Simulation summary

[HSE06 ΔSCF on r2SCAN+rVV10 geometries] Si0.5Ge0.5(100)-(2×1):H with one H per dimer atom, surface Ge atom (bonded to H and 2 Ge, and to In of the adsorbate; 0.1 Å above the adsorbate-free surface's top heavy atom) beside reacted InCl3 (inserted into a surface Ge-Si bond), at a coverage of 0.82/nm² (remark: its lab check passed, but had no case like this; one random arrangement of the alloy; a 3p hole stands in for the 3d one; other products may be lower): Ge 3d5/2 BE (vs. E_vac of the adsorbate-free surface, one-point calibration to experiment) = 33.85 eV, ΔE_B(Ge 3d5/2) relative to the substrate line = 0.17 eV
[r2SCAN ΔSCF on r2SCAN+rVV10 geometries] p(2×2) asymmetric-dimer reconstruction of clean Ge(100), surface Ge atom (bonded to 3 Ge, and to C of the adsorbate; 0.6 Å below the adsorbate-free surface's top heavy atom) beside intact adsorbed CF3COOH, at a coverage of 0.78/nm² (remark: a 3p hole stands in for the 3d one): Ge 3d5/2 BE (vs. E_vac of the adsorbate-free surface, one-point calibration to experiment) = 33.77 eV, ΔE_B(Ge 3d5/2) relative to the substrate line = -0.02 eV, initial-state component of the Ge 3d5/2 binding energy shift with respect to the substrate line = -0.12 eV, final-state (screening) contribution to the Ge 3d5/2 binding energy shift from the substrate line = 0.10 eV